Relaxed structures from a DFT study of the reaction N-Zr(C5H5)(NH2)2* + NH3 → N-Zr(NH2)3* + CpH (co-reactant's ligand exchange; following N-H* + ZrCp(NMe2)3 → N-Zr(C5H5)(NMe2)2* + HNMe2 and then N-Zr(C5H5)(NMe2)2* + NH3 → N-Zr(C5H5)(NH2)(NMe2)* + HNMe2 and then N-Zr(C5H5)(NH2)(NMe2)* + NH3 → N-Zr(C5H5)(NH2)2* + HNMe2; the grafted Zr is bonded to one NH of the surface) on β-Si3N4(0001) with 6.0 NH2 and 6.0 NH per nm²

They can include metastable forms, forms that only their symmetry keeps from distorting, and reference structures, such as a clean host or a free molecule. Many lattices were held, and may come from another functional. Learned potentials proposed many of the starting structures, and made any amorphous part.

A slab (5 C, 53 H, 71 N, 45 Si and 1 Zr atoms), relaxed in r2SCAN+rVV10 with the first 60 atoms held:
175
Lattice="13.1581 0 0 -6.5791 11.3953 0 0 0 27.5" pbc="T T F"
H 10.907 0.976 6
H 6.859 1.361 6
H 1.971 1.461 6
H 4.328 4.775 6
H 0.28 5.159 6
H 8.55 5.26 6
H -2.251 8.573 6
H 6.859 8.958 6
H 1.971 9.058 6
H 4.546 1.866 6.36
H -0.657 2.727 6.36
H 9.268 3.005 6.359
H -2.033 5.664 6.36
H 5.922 6.525 6.36
H 2.69 6.803 6.359
H 4.546 9.463 6.36
H -0.657 10.323 6.36
H -3.89 10.602 6.359
N 8.772 0 7.197
Si 10.487 0.212 7.197
Si 7.731 1.378 7.197
Si 1.52 2.207 7.197
N -0.203 2.392 7.197
N 4.609 2.426 7.197
N 8.752 2.779 7.197
N 2.193 3.798 7.197
Si 3.908 4.011 7.197
Si 1.152 5.177 7.197
Si 8.099 6.006 7.197
N -1.97 6.225 7.197
N 6.376 6.19 7.197
N 2.173 6.577 7.197
N -4.386 7.597 7.197
Si -2.672 7.809 7.197
Si 7.731 8.975 7.197
Si 1.52 9.804 7.197
N -0.203 9.989 7.197
N 4.609 10.023 7.197
N -4.406 10.375 7.197
N 4.386 0 8.649
N 10.985 1.02 8.649
N 1.97 1.372 8.649
N 6.782 1.406 8.649
Si 5.059 1.591 8.649
Si -1.152 2.42 8.649
Si 9.251 3.586 8.649
N -2.193 3.798 8.649
N 4.406 4.818 8.649
N 0.203 5.205 8.649
N 8.549 5.171 8.649
Si -1.52 5.39 8.649
Si 5.427 6.218 8.649
Si 2.672 7.384 8.649
N 4.386 7.597 8.649
N -2.173 8.617 8.649
N 1.97 8.969 8.649
N 6.782 9.003 8.649
Si 5.059 9.188 8.649
Si -1.152 10.017 8.649
Si -3.908 11.183 8.649
Si 10.494 0.2 10.102
Si 7.74 1.388 10.099
Si 1.505 2.208 10.103
N -0.22 2.39 10.096
N 4.615 2.413 10.092
N 8.76 2.792 10.094
N 2.19 3.798 10.13
Si 3.91 4 10.102
Si 1.157 5.19 10.107
Si 8.084 6.007 10.101
N -1.962 6.21 10.095
N 6.36 6.19 10.094
N 2.181 6.59 10.092
N -4.386 7.597 10.134
Si -2.665 7.796 10.101
Si 7.738 8.989 10.103
Si 1.506 9.804 10.102
N -0.219 9.989 10.094
N 4.619 10.012 10.094
N -4.397 10.39 10.096
N 2.194 11.394 10.131
Si 5.078 1.588 11.547
N 10.987 1.002 11.557
N 1.949 1.377 11.558
N 6.797 1.414 11.552
Si -1.163 2.407 11.556
Si 9.246 3.601 11.554
N -2.193 3.798 11.649
N 4.41 4.799 11.553
N 0.219 5.225 11.566
N 8.528 5.174 11.557
Si -1.5 5.383 11.555
Si 5.411 6.205 11.554
Si 2.671 7.399 11.552
N 4.388 7.6 11.64
N -2.166 8.598 11.556
N 1.951 8.972 11.555
N 6.795 9.024 11.557
Si 5.075 9.185 11.555
Si -1.163 10.006 11.554
Si -3.913 11.202 11.557
N 4.386 0.002 11.65
N -0.156 2.411 12.935
N 4.577 2.465 12.924
N 8.754 2.723 12.936
N -2.045 6.242 12.935
N 6.415 6.221 12.934
N 2.194 6.52 12.93
N -0.158 10.02 12.937
N 4.561 10.049 12.937
N -4.393 10.317 12.942
Si 10.477 0.226 13.022
Si 7.725 1.36 13.013
Si 1.539 2.217 13.026
Si 3.9 4.035 13.027
Si 1.15 5.17 13.045
Si 8.104 6.01 13.014
Si -2.693 7.824 13.013
Si 7.718 8.964 13.021
Si 1.537 9.802 13.018
N 2.196 3.8 13.179
N 8.764 7.598 13.184
N 2.191 11.392 13.184
H 4.268 1.82 13.644
H 9.52 2.662 13.61
H -2.51 5.603 13.583
H 2.95 6.483 13.614
H 6.064 6.883 13.627
H 4.152 9.414 13.624
H -3.607 10.217 13.589
H -0.495 10.704 13.615
H -0.528 3.023 13.659
H -0.582 5.896 14.265
N 10.896 1.132 14.43
N 6.723 1.306 14.427
N 4.33 4.903 14.438
N 8.655 5.169 14.426
N -2.243 8.736 14.412
N 6.718 8.898 14.429
N 2.084 8.96 14.425
H 1.962 0.388 14.492
N 1.966 1.399 14.48
H 8.356 4.204 14.505
N 0.184 5.245 14.46
H 1.77 8.005 14.545
H -1.26 8.947 14.525
H 11.863 1.353 14.624
H 6.125 2.107 14.588
H 5.295 5.113 14.64
H 6.063 9.658 14.56
H 2.657 1.8 15.098
H 10.412 0.849 15.272
H 7.23 1.063 15.269
H 3.75 4.753 15.261
H 8.478 5.672 15.287
H -2.661 8.423 15.278
H 7.228 8.706 15.282
H 2.018 9.489 15.286
H -2.451 6.089 15.799
H 0.594 2.034 15.962
Zr 0.339 4.663 16.436
N 0.098 2.643 16.62
C -1.878 5.928 16.701
H -0.512 7.692 16.765
N 2.357 4.912 16.919
H 2.837 5.805 16.976
H -0.508 2.087 17.208
C -0.85 6.763 17.208
H 10.503 3.968 17.4
C -1.983 4.803 17.546
H 2.823 4.278 17.56
C -0.325 6.153 18.372
C -1.021 4.937 18.576
H 0.48 6.535 18.984
H -0.837 4.226 19.372

A slab (5 C, 56 H, 72 N, 45 Si and 1 Zr atoms), relaxed in r2SCAN+rVV10 with the first 60 atoms held:
179
Lattice="13.1581 0 0 -6.5791 11.3953 0 0 0 27.5" pbc="T T F"
H 10.907 0.976 6
H 6.859 1.361 6
H 1.971 1.461 6
H 4.328 4.775 6
H 0.28 5.159 6
H 8.55 5.26 6
H -2.251 8.573 6
H 6.859 8.958 6
H 1.971 9.058 6
H 4.546 1.866 6.36
H -0.657 2.727 6.36
H 9.268 3.005 6.359
H -2.033 5.664 6.36
H 5.922 6.525 6.36
H 2.69 6.803 6.359
H 4.546 9.463 6.36
H -0.657 10.323 6.36
H -3.89 10.602 6.359
N 8.772 0 7.197
Si 10.487 0.212 7.197
Si 7.731 1.378 7.197
Si 1.52 2.207 7.197
N -0.203 2.392 7.197
N 4.609 2.426 7.197
N 8.752 2.779 7.197
N 2.193 3.798 7.197
Si 3.908 4.011 7.197
Si 1.152 5.177 7.197
Si 8.099 6.006 7.197
N -1.97 6.225 7.197
N 6.376 6.19 7.197
N 2.173 6.577 7.197
N -4.386 7.597 7.197
Si -2.672 7.809 7.197
Si 7.731 8.975 7.197
Si 1.52 9.804 7.197
N -0.203 9.989 7.197
N 4.609 10.023 7.197
N -4.406 10.375 7.197
N 4.386 0 8.649
N 10.985 1.02 8.649
N 1.97 1.372 8.649
N 6.782 1.406 8.649
Si 5.059 1.591 8.649
Si -1.152 2.42 8.649
Si 9.251 3.586 8.649
N -2.193 3.798 8.649
N 4.406 4.818 8.649
N 0.203 5.205 8.649
N 8.549 5.171 8.649
Si -1.52 5.39 8.649
Si 5.427 6.218 8.649
Si 2.672 7.384 8.649
N 4.386 7.597 8.649
N -2.173 8.617 8.649
N 1.97 8.969 8.649
N 6.782 9.003 8.649
Si 5.059 9.188 8.649
Si -1.152 10.017 8.649
Si -3.908 11.183 8.649
N 8.772 0.001 10.134
Si 10.493 0.2 10.101
Si 7.737 1.39 10.102
Si 1.507 2.206 10.105
N -0.218 2.39 10.095
N 4.616 2.413 10.095
N 8.76 2.791 10.093
N 2.192 3.797 10.138
Si 3.914 3.999 10.104
Si 1.159 5.189 10.103
Si 8.084 6.007 10.101
N -1.962 6.211 10.095
N 6.36 6.188 10.093
N 2.181 6.59 10.091
N -4.386 7.598 10.135
Si -2.664 7.797 10.103
Si 7.739 8.988 10.103
Si 1.505 9.805 10.101
N -0.219 9.99 10.094
N 4.62 10.012 10.094
N -4.398 10.391 10.095
Si 2.673 7.402 11.547
N 4.386 0.002 11.646
N 10.992 1.001 11.557
N 1.947 1.374 11.564
N 6.793 1.423 11.557
Si 5.072 1.591 11.559
Si -1.165 2.409 11.552
Si 9.246 3.601 11.551
N 10.964 3.797 11.644
N 4.41 4.798 11.556
N 0.217 5.221 11.558
N 8.53 5.172 11.553
Si -1.502 5.383 11.555
Si 5.413 6.205 11.553
N 4.39 7.599 11.637
N -2.163 8.597 11.559
N 1.952 8.973 11.554
N 6.799 9.023 11.559
Si 5.079 9.184 11.555
Si -1.163 10.007 11.554
Si -3.91 11.197 11.557
N -0.162 2.432 12.935
N 4.551 2.455 12.939
N 8.764 2.715 12.931
N -2.033 6.238 12.937
N 6.424 6.233 12.926
N 2.193 6.522 12.922
N -0.155 10.03 12.933
N 4.558 10.043 12.938
N -4.385 10.307 12.937
Si 10.476 0.222 13.015
Si 7.725 1.36 13.017
Si 1.533 2.211 13.026
Si 3.897 4.035 13.032
Si 1.147 5.177 13.029
Si 8.113 6.006 13.013
Si -2.678 7.82 13.023
Si 7.729 8.955 13.021
Si 1.537 9.803 13.017
N 2.186 3.801 13.21
N -4.383 7.591 13.192
N 2.194 11.393 13.187
H 4.142 1.823 13.629
H 9.518 2.674 13.616
H -0.531 3.073 13.634
H -2.464 5.608 13.615
H 2.954 6.473 13.602
H 6.082 6.908 13.612
H 4.133 9.408 13.615
H -3.62 10.244 13.612
H -0.49 10.716 13.611
H 1.795 0.361 14.43
N 10.933 1.112 14.434
N 2.056 1.341 14.428
N 6.723 1.304 14.423
N 4.346 4.951 14.412
N 8.644 5.145 14.416
H -0.51 5.955 14.399
N -2.207 8.713 14.425
N 6.721 8.895 14.424
N 2.084 8.958 14.423
H 6.054 2.053 14.547
H 8.314 4.19 14.483
N 0.216 5.238 14.469
H 1.777 7.998 14.521
H -1.223 8.944 14.481
H 6.042 9.636 14.54
H 11.928 1.266 14.558
H 5.32 5.175 14.552
H 10.531 0.716 15.277
H 7.215 1.1 15.283
H 1.794 1.768 15.31
H 3.853 4.75 15.276
H 8.464 5.643 15.279
H -2.519 8.297 15.296
H 7.211 8.7 15.288
H 1.968 9.471 15.288
H -1.574 2.888 16.112
H 3.072 3.093 16.218
Zr 0.641 4.531 16.349
H -4.104 7.428 16.48
N -0.756 3.063 16.688
H 10.071 4.993 16.657
N 2.526 3.759 16.754
H -0.641 2.28 17.322
C -3.709 6.951 17.371
C -3.196 5.707 17.464
H 2.993 3.903 17.642
N 0.336 6.021 17.72
H 0.857 6.892 17.695
H -0.434 6.13 18.369
C -3.644 7.609 18.713
H -3.04 8.529 18.689
C -2.783 5.462 18.842
H 8.523 7.919 19.074
H -2.339 4.534 19.184
C -3.032 6.559 19.585
H -2.835 6.688 20.641

A slab (5 C, 56 H, 72 N, 45 Si and 1 Zr atoms), relaxed in r2SCAN+rVV10 with the first 60 atoms held:
179
Lattice="13.1581 0 0 -6.5791 11.3953 0 0 0 27.5" pbc="T T F"
H 10.907 0.976 6
H 6.859 1.361 6
H 1.971 1.461 6
H 4.328 4.775 6
H 0.28 5.159 6
H 8.55 5.26 6
H -2.251 8.573 6
H 6.859 8.958 6
H 1.971 9.058 6
H 4.546 1.866 6.36
H -0.657 2.727 6.36
H 9.268 3.005 6.359
H -2.033 5.664 6.36
H 5.922 6.525 6.36
H 2.69 6.803 6.359
H 4.546 9.463 6.36
H -0.657 10.323 6.36
H -3.89 10.602 6.359
N 8.772 0 7.197
Si 10.487 0.212 7.197
Si 7.731 1.378 7.197
Si 1.52 2.207 7.197
N -0.203 2.392 7.197
N 4.609 2.426 7.197
N 8.752 2.779 7.197
N 2.193 3.798 7.197
Si 3.908 4.011 7.197
Si 1.152 5.177 7.197
Si 8.099 6.006 7.197
N -1.97 6.225 7.197
N 6.376 6.19 7.197
N 2.173 6.577 7.197
N -4.386 7.597 7.197
Si -2.672 7.809 7.197
Si 7.731 8.975 7.197
Si 1.52 9.804 7.197
N -0.203 9.989 7.197
N 4.609 10.023 7.197
N -4.406 10.375 7.197
N 4.386 0 8.649
N 10.985 1.02 8.649
N 1.97 1.372 8.649
N 6.782 1.406 8.649
Si 5.059 1.591 8.649
Si -1.152 2.42 8.649
Si 9.251 3.586 8.649
N -2.193 3.798 8.649
N 4.406 4.818 8.649
N 0.203 5.205 8.649
N 8.549 5.171 8.649
Si -1.52 5.39 8.649
Si 5.427 6.218 8.649
Si 2.672 7.384 8.649
N 4.386 7.597 8.649
N -2.173 8.617 8.649
N 1.97 8.969 8.649
N 6.782 9.003 8.649
Si 5.059 9.188 8.649
Si -1.152 10.017 8.649
Si -3.908 11.183 8.649
Si 10.493 0.201 10.102
Si 7.737 1.388 10.102
Si 1.505 2.209 10.102
N -0.221 2.391 10.097
N 4.616 2.414 10.094
N 8.76 2.789 10.092
N 2.189 3.8 10.13
Si 3.911 3.999 10.102
Si 1.157 5.192 10.105
Si 8.085 6.006 10.101
N -1.965 6.21 10.093
N 6.361 6.191 10.093
N 2.183 6.591 10.094
N -4.384 7.596 10.134
Si -2.664 7.797 10.101
Si 7.741 8.987 10.101
Si 1.504 9.802 10.105
N -0.22 9.989 10.092
N 4.619 10.011 10.095
N -4.399 10.39 10.095
N 2.194 11.393 10.136
Si 5.083 9.183 11.548
Si -1.168 10.011 11.55
N 4.383 0.005 11.645
N 10.991 0.999 11.559
N 1.947 1.378 11.557
N 6.795 1.418 11.555
Si 5.075 1.593 11.557
Si -1.162 2.406 11.559
Si 9.244 3.598 11.553
N 10.964 3.795 11.647
N 4.41 4.802 11.552
N 0.214 5.237 11.562
N 8.528 5.171 11.554
Si -1.508 5.383 11.552
Si 5.415 6.203 11.553
Si 2.672 7.4 11.553
N 4.39 7.6 11.645
N -2.164 8.598 11.555
N 1.945 8.968 11.563
N 6.8 9.013 11.556
Si -3.915 11.202 11.558
N -0.154 2.427 12.945
N 4.573 2.463 12.939
N 8.758 2.711 12.929
N -2.057 6.233 12.937
N 6.419 6.22 12.932
N 2.21 6.518 12.944
N -0.159 10.037 12.924
N 4.577 10.058 12.929
N -4.401 10.318 12.938
Si 10.472 0.227 13.021
Si 7.72 1.357 13.02
Si 1.548 2.218 13.021
Si 3.901 4.031 13.025
Si 1.147 5.173 13.034
Si 8.109 6.003 13.019
Si -2.686 7.829 13.02
Si 7.726 8.958 13.021
Si 1.526 9.807 13.028
N 2.193 3.809 13.169
N 8.769 7.592 13.193
N 2.194 11.389 13.191
H 4.159 1.832 13.628
H 9.516 2.667 13.611
H -0.497 3.113 13.618
H -2.566 5.605 13.567
H 3.02 6.375 13.555
H 6.062 6.87 13.631
H -3.641 10.266 13.618
H -0.495 10.718 13.606
H 4.315 9.412 13.665
H -0.706 5.764 14.181
H 2.058 7.951 14.345
N 10.916 1.123 14.424
N 6.722 1.288 14.425
N 2.125 1.391 14.417
N 4.313 4.943 14.42
N 8.665 5.139 14.404
N 0.136 5.215 14.424
N -2.203 8.746 14.397
N 6.728 8.909 14.438
H -1.222 8.996 14.43
H 8.356 4.18 14.49
N 1.911 8.948 14.485
H 1.853 0.429 14.563
H 11.891 1.352 14.555
H 6.06 2.034 14.584
H 5.279 5.128 14.643
H 6.17 9.733 14.62
H 2.626 9.349 15.077
H 3.719 4.842 15.238
H 10.455 0.886 15.292
H 7.193 1.011 15.276
H 2.117 1.93 15.274
H 8.607 5.624 15.289
H -2.507 8.368 15.285
H 7.244 8.645 15.269
H 0.137 2.335 15.893
H 0.666 7.972 15.977
H -3.416 6.98 16.329
H -2.461 4.481 16.396
Zr 0.304 5.031 16.44
N 0.225 2.975 16.676
N 0.368 7.407 16.781
H -0.581 7.686 17.048
N 2.282 5.186 17.061
C -2.214 5.278 17.092
C -2.766 6.573 17.095
H 2.814 6.014 17.3
H 2.815 4.374 17.351
H 0.237 2.415 17.521
H 0.961 7.666 17.564
C -1.444 5.145 18.294
C -2.364 7.235 18.273
H -2.63 8.247 18.557
H -1.069 4.211 18.701
C -1.546 6.362 19.005
H -1.081 6.572 19.96

A slab (5 C, 56 H, 72 N, 45 Si and 1 Zr atoms), relaxed in r2SCAN+rVV10 with the first 60 atoms held:
179
Lattice="13.1581 0 0 -6.5791 11.3953 0 0 0 27.5" pbc="T T F"
H 10.907 0.976 6
H 6.859 1.361 6
H 1.971 1.461 6
H 4.328 4.775 6
H 0.28 5.159 6
H 8.55 5.26 6
H -2.251 8.573 6
H 6.859 8.958 6
H 1.971 9.058 6
H 4.546 1.866 6.36
H -0.657 2.727 6.36
H 9.268 3.005 6.359
H -2.033 5.664 6.36
H 5.922 6.525 6.36
H 2.69 6.803 6.359
H 4.546 9.463 6.36
H -0.657 10.323 6.36
H -3.89 10.602 6.359
N 8.772 0 7.197
Si 10.487 0.212 7.197
Si 7.731 1.378 7.197
Si 1.52 2.207 7.197
N -0.203 2.392 7.197
N 4.609 2.426 7.197
N 8.752 2.779 7.197
N 2.193 3.798 7.197
Si 3.908 4.011 7.197
Si 1.152 5.177 7.197
Si 8.099 6.006 7.197
N -1.97 6.225 7.197
N 6.376 6.19 7.197
N 2.173 6.577 7.197
N -4.386 7.597 7.197
Si -2.672 7.809 7.197
Si 7.731 8.975 7.197
Si 1.52 9.804 7.197
N -0.203 9.989 7.197
N 4.609 10.023 7.197
N -4.406 10.375 7.197
N 4.386 0 8.649
N 10.985 1.02 8.649
N 1.97 1.372 8.649
N 6.782 1.406 8.649
Si 5.059 1.591 8.649
Si -1.152 2.42 8.649
Si 9.251 3.586 8.649
N -2.193 3.798 8.649
N 4.406 4.818 8.649
N 0.203 5.205 8.649
N 8.549 5.171 8.649
Si -1.52 5.39 8.649
Si 5.427 6.218 8.649
Si 2.672 7.384 8.649
N 4.386 7.597 8.649
N -2.173 8.617 8.649
N 1.97 8.969 8.649
N 6.782 9.003 8.649
Si 5.059 9.188 8.649
Si -1.152 10.017 8.649
Si -3.908 11.183 8.649
Si 10.493 0.201 10.102
Si 7.737 1.388 10.102
Si 1.505 2.209 10.102
N -0.221 2.391 10.097
N 4.616 2.414 10.094
N 8.76 2.789 10.092
N 2.189 3.8 10.13
Si 3.911 3.999 10.102
Si 1.157 5.192 10.105
Si 8.085 6.006 10.101
N -1.965 6.21 10.093
N 6.361 6.192 10.093
N 2.182 6.592 10.094
N -4.384 7.596 10.134
Si -2.664 7.797 10.102
Si 7.741 8.987 10.101
Si 1.504 9.802 10.105
N -0.22 9.989 10.093
N 4.619 10.012 10.095
N -4.399 10.39 10.095
N 2.193 11.393 10.136
Si 5.083 9.183 11.548
N 4.383 0.005 11.645
N 10.991 0.999 11.559
N 1.947 1.378 11.556
N 6.795 1.417 11.555
Si 5.075 1.592 11.557
Si -1.161 2.406 11.56
Si 9.244 3.598 11.553
N 10.965 3.794 11.648
N 4.41 4.802 11.552
N 0.214 5.237 11.562
N 8.528 5.172 11.554
Si -1.508 5.383 11.552
Si 5.415 6.204 11.552
Si 2.672 7.401 11.553
N 4.391 7.6 11.645
N -2.164 8.597 11.556
N 1.945 8.968 11.563
N 6.8 9.013 11.556
Si -1.167 10.011 11.551
Si -3.915 11.202 11.558
N -0.153 2.426 12.945
N 4.574 2.463 12.939
N 8.757 2.712 12.929
N -2.057 6.232 12.937
N 6.42 6.22 12.932
N 2.211 6.518 12.944
N -0.159 10.035 12.925
N 4.576 10.058 12.929
N -4.402 10.318 12.938
Si 10.472 0.227 13.022
Si 7.719 1.358 13.021
Si 1.549 2.218 13.021
Si 3.902 4.031 13.025
Si 1.147 5.173 13.034
Si 8.109 6.003 13.018
Si -2.685 7.828 13.021
Si 7.726 8.958 13.021
Si 1.526 9.807 13.028
N 2.194 3.809 13.171
N 8.769 7.592 13.194
N 2.193 11.389 13.192
H 4.16 1.832 13.627
H 9.514 2.671 13.612
H -0.499 3.107 13.622
H -2.565 5.604 13.567
H 3.022 6.373 13.553
H 6.063 6.872 13.63
H -3.642 10.267 13.62
H -0.497 10.715 13.609
H 4.312 9.412 13.664
H -0.706 5.757 14.188
H 2.065 7.95 14.339
N 10.915 1.121 14.427
N 6.722 1.289 14.425
N 2.127 1.39 14.416
N 4.316 4.943 14.42
N 8.665 5.14 14.404
N 0.14 5.213 14.427
N -2.205 8.743 14.401
N 6.725 8.908 14.437
H -1.223 8.988 14.441
H 8.35 4.183 14.496
N 1.914 8.946 14.483
H 1.855 0.429 14.567
H 11.888 1.347 14.568
H 6.061 2.037 14.584
H 5.282 5.133 14.641
H 6.163 9.73 14.615
H 2.627 9.349 15.077
H 3.722 4.849 15.238
H 10.443 0.892 15.29
H 7.193 1.012 15.276
H 2.137 1.931 15.271
H 8.609 5.63 15.287
H -2.516 8.363 15.286
H 7.239 8.646 15.27
H 0.184 2.328 15.899
H 0.691 7.967 15.968
H -3.401 6.941 16.349
H -2.442 4.443 16.416
Zr 0.33 5.026 16.442
N 0.276 2.969 16.68
N 0.377 7.406 16.768
H -0.58 7.679 17.007
C -2.189 5.243 17.107
N 2.308 5.204 17.059
C -2.744 6.537 17.11
H 2.822 6.043 17.301
H 2.85 4.404 17.363
H 0.318 2.409 17.524
H 0.945 7.674 17.566
C -1.405 5.118 18.301
C -2.33 7.206 18.28
H -2.592 8.22 18.557
H -1.022 4.189 18.71
C -1.501 6.34 19.006
H -1.022 6.556 19.953

A slab (5 C, 56 H, 72 N, 45 Si and 1 Zr atoms), relaxed in r2SCAN+rVV10 with the first 60 atoms held:
179
Lattice="13.1581 0 0 -6.5791 11.3953 0 0 0 27.5" pbc="T T F"
H 10.907 0.976 6
H 6.859 1.361 6
H 1.971 1.461 6
H 4.328 4.775 6
H 0.28 5.159 6
H 8.55 5.26 6
H -2.251 8.573 6
H 6.859 8.958 6
H 1.971 9.058 6
H 4.546 1.866 6.36
H -0.657 2.727 6.36
H 9.268 3.005 6.359
H -2.033 5.664 6.36
H 5.922 6.525 6.36
H 2.69 6.803 6.359
H 4.546 9.463 6.36
H -0.657 10.323 6.36
H -3.89 10.602 6.359
N 8.772 0 7.197
Si 10.487 0.212 7.197
Si 7.731 1.378 7.197
Si 1.52 2.207 7.197
N -0.203 2.392 7.197
N 4.609 2.426 7.197
N 8.752 2.779 7.197
N 2.193 3.798 7.197
Si 3.908 4.011 7.197
Si 1.152 5.177 7.197
Si 8.099 6.006 7.197
N -1.97 6.225 7.197
N 6.376 6.19 7.197
N 2.173 6.577 7.197
N -4.386 7.597 7.197
Si -2.672 7.809 7.197
Si 7.731 8.975 7.197
Si 1.52 9.804 7.197
N -0.203 9.989 7.197
N 4.609 10.023 7.197
N -4.406 10.375 7.197
N 4.386 0 8.649
N 10.985 1.02 8.649
N 1.97 1.372 8.649
N 6.782 1.406 8.649
Si 5.059 1.591 8.649
Si -1.152 2.42 8.649
Si 9.251 3.586 8.649
N -2.193 3.798 8.649
N 4.406 4.818 8.649
N 0.203 5.205 8.649
N 8.549 5.171 8.649
Si -1.52 5.39 8.649
Si 5.427 6.218 8.649
Si 2.672 7.384 8.649
N 4.386 7.597 8.649
N -2.173 8.617 8.649
N 1.97 8.969 8.649
N 6.782 9.003 8.649
Si 5.059 9.188 8.649
Si -1.152 10.017 8.649
Si -3.908 11.183 8.649
Si 10.49 0.204 10.102
Si 7.739 1.388 10.101
Si 1.504 2.209 10.101
N -0.221 2.392 10.099
N 4.618 2.415 10.094
N 8.76 2.792 10.094
N 2.191 3.8 10.125
Si 3.91 3.999 10.099
Si 1.157 5.19 10.107
Si 8.086 6.005 10.102
N -1.963 6.208 10.096
N 6.361 6.192 10.095
N 2.184 6.59 10.093
N -4.385 7.594 10.132
Si -2.664 7.794 10.101
Si 7.741 8.985 10.099
Si 1.503 9.801 10.103
N -0.221 9.986 10.094
N 4.617 10.013 10.093
N -4.399 10.387 10.093
N 2.192 11.392 10.13
N 1.95 1.375 11.55
Si 5.08 9.187 11.546
N 4.382 0.001 11.643
N 10.982 1.005 11.557
N 6.795 1.415 11.552
Si 5.077 1.585 11.552
Si -1.16 2.406 11.566
Si 9.245 3.599 11.557
N 4.413 4.805 11.552
N 0.218 5.228 11.564
N 8.525 5.173 11.559
Si -1.5 5.384 11.559
Si 5.417 6.209 11.553
Si 2.669 7.4 11.552
N 4.389 7.602 11.65
N -2.175 8.599 11.555
N 1.945 8.968 11.56
N 6.797 9.01 11.553
Si -1.17 10.005 11.551
Si -3.916 11.201 11.553
N -2.193 3.797 11.657
N 4.581 2.453 12.937
N 8.742 2.725 12.937
N -2.041 6.248 12.936
N 6.409 6.215 12.946
N 2.212 6.503 12.937
N -0.166 10.015 12.928
N 4.584 10.068 12.926
N -4.411 10.327 12.938
Si 10.473 0.235 13.024
Si 7.717 1.357 13.018
Si 1.543 2.2 13.021
N -0.155 2.392 12.95
Si 3.895 4.014 13.002
Si 1.142 5.151 13.046
Si 8.107 6.007 13.02
Si -2.692 7.828 13.018
Si 7.721 8.966 13.016
Si 1.521 9.813 13.025
N 2.197 3.789 13.147
N 8.76 7.598 13.189
N 2.191 11.392 13.176
H 4.143 1.818 13.607
H 9.506 2.67 13.613
H -2.481 5.609 13.6
H 3.018 6.376 13.551
H 6.068 6.895 13.626
H -3.651 10.283 13.618
H -0.519 10.667 13.628
H -0.505 3.013 13.681
H 4.343 9.426 13.672
H -0.558 5.854 14.327
H 1.977 7.949 14.272
N 10.863 1.109 14.446
N 6.723 1.278 14.425
N 2.163 1.411 14.421
N 8.66 5.167 14.429
N -2.244 8.735 14.418
N 6.721 8.917 14.438
H 8.353 4.207 14.527
N 4.311 4.881 14.461
N 0.196 5.179 14.463
N 1.902 8.945 14.474
H 1.898 0.465 14.647
H 6.052 2.013 14.591
H 5.303 5.058 14.575
H -1.259 8.916 14.563
H 6.176 9.751 14.618
H 11.773 1.469 14.696
H 2.698 9.268 15.008
H 10.272 0.957 15.25
H 2.301 2.007 15.231
H 7.181 0.969 15.271
H 3.951 4.344 15.251
H 8.538 5.681 15.293
H -2.697 8.453 15.277
H 7.246 8.659 15.265
H 2.858 6.105 15.789
H -2.33 6.232 15.827
H 0.347 1.851 16.054
H 1.728 7.258 16.083
N -0.221 2.604 16.43
N 2.114 6.383 16.435
Zr 0.422 4.602 16.466
C -1.808 5.961 16.734
H -1.015 2.198 16.906
N 2.275 3.721 17.016
H -0.418 7.667 17.038
H 10.504 3.958 17.173
H 3.132 4.182 17.302
H 2.549 6.578 17.332
H 2.274 2.802 17.444
C -1.971 4.752 17.441
C -0.786 6.701 17.361
C -1.063 4.751 18.529
C -0.325 5.955 18.478
H 0.448 6.255 19.175
H -0.932 3.956 19.25
